First-principles data

r²SCAN+DMFT at 600 K with a fixed double counting run on Pd2MnScSb2 in P-4m2, tetragonal, double counting: fixed, bands: r2scan, kelvin: 600 finished: relative change in ρ at one-tenth of the assumed scattering rate = 22 %, paramagnetic PF (DMFT, 600 K) = 0.7 μW/(cm K²), electronic thermal conductivity κe in the paramagnetic state at 600 K from DMFT = 9.3 W m-1 K-1
DFT-r2SCAN run on Ti9Sc8ZnN18 in P-31m, trigonal finished: formation enthalpy = -1.93 eV per atom
r²SCAN with the gap of HSE06, with independent particles run on CdCa3Te2Br4 in R3m, rhombohedral finished: k_film(193 nm) = 1.41, optical constant n of the film at a wavelength of 193 nm = 1.94
DFT-r2SCAN run on Ni5Ir in C2/m finished: volume = 11.3 Å³ per atom